{"formula": "low-cristobalite SiO₂(101) (single-silanol coverage: 4.9 nm⁻²)", "case": "band of the bend of CH bonded to two C and Ru (mixed with the C-C stretch of CH bonded to two C and Ru; the 4th highest in wavenumber of 5 such; 2 modes per cell) at the reacting site before the step O-Ru(C5H5)* + H2O + H2O → O-Ru(OH)* + CpH + H2O (earlier: RuCp2 binds at O-H and loses Cp as CpH), A_cell = 1.6 nm²", "xc": "r2SCAN+rVV10", "remark": "such values missed their lab check in r2SCAN+rVV10", "intensity-weighted centroid of the harmonic frequencies [cm-1]": 990, "harmonic wavenumber ν̃ of the deuterated analogue (D instead of H) [cm-1]": 767}